According to ωB97X-D3(BJ), gaseous SiF2(NH2)⁺ (singlet, cation of: amidodifluorosilicon) has a zero-point energy of 0.914 eV, a lowest harmonic wavenumber of 266 cm-1 and a highest harmonic wavenumber of 3637 cm-1.
According to ωB97X-D3(BJ), gaseous ZnH(NEtMe)⁺ (doublet, cation of: (ethylmethylamido)hydridozinc) has a zero-point energy of 3.137 eV.